DFT results

Crystal	Space group	Case	Theory	Result
ordered Ga0.25Al0.75As0.5Sb0.5	P3m1, No. 156	(11-20) surface, 8.3 Å thin film	DFT (r2SCAN)	surface energy 0.54 J/m2
TaGa2Al	I4/mmm	(100) surface, 15.2 Å film	DFT (LDA)	density of states within about 0.2 eV of the Fermi level 0.355 states/eV per atom